Calculated properties

reduced-density amorphous InGaZnO4 (ρ = 5.53 g cm⁻³), O atom (bonded to 2 In, 1 Ga and 1 Zn; 3.50 Å from the defect) at interstitial H (charge +1; as a hydroxyl; nearest metals Zn at 2.5 Å, Ga at 2.7 Å, In at 2.8 Å, Zn at 2.9 Å and Zn at 3.0 Å) by HSE06 on r²SCAN geometries (remark: such values missed their lab check; a learned potential made the glass) -> C_Q(¹⁷O) 1.28 MHz